Calculated properties

- clean, distorted cubic TaN(100) surface, surface N atom (bonded to 5 Ta, and to W of the adsorbate; 0.6 Å below the adsorbate-free surface's top heavy atom) beside intact adsorbed WCl5, coverage = 0.65/nm2: RPBE ΔSCF on r2SCAN+rVV10 geometries (remark: its lab check passed, but had no case like this; the thin slab distorts; the surface is metastable, as it has a lower form; the slab is probably too thin, so it may be 0.4 eV off) N 1s BE (vs. E_F, one-point calibration to experiment) 398.04 eV, N 1s binding energy shift relative to the substrate peak -0.41 eV
- amorphous Ni50Zr50 with one Zr atom replaced by Pt, unweighted average over sites: PBEsol on r2SCAN geometries (remark: the same calculation in r2SCAN missed its lab check; a learned potential made the glass; only 1 site gave a value; sites were chosen for an easy hop of the host's atom) ΔQ relative to Zr self-diffusion (ΔE_m − E_b, vacancy mechanism, E_b > 0 for attraction) 0.75 eV
- the reaction Ru(CH2CHCHCH2)(PhEt)* → Ru(CH2CHCHCH2)* + PhEt* on Ru(0001) precovered with 10.1 H per nm², 1.59 nm² cell, PhEt: ethylbenzene: harmonic transition-state theory on RPBE//rev-vdW-DF2 (remark: the search may have missed a lower arrangement of the layer; may be too fast, as any rise to the separated fragments isn't counted) log10 of the reactive uptake coefficient at 300 °C, excluding site blocking by the layer -5.6
- niobium nitride (P-6m2), interstitial carbon diffusion, stable site: C in place of N, N pushed out, fastest path inside the (001) plane, 1 bar partial pressure of both CH4 and H2, dilute, no compound forming: RPBE + harmonic transition-state theory on rescaled r2SCAN geometries and vibrations (remark: not checked against measurements) common logarithm of the permeability coefficient in atoms per metre per second at 100 °C -79.2, common logarithm of the permeability coefficient in atoms per metre per second at 400 °C -31.4, common logarithm of the permeability coefficient in atoms per metre per second at 800 °C -9.0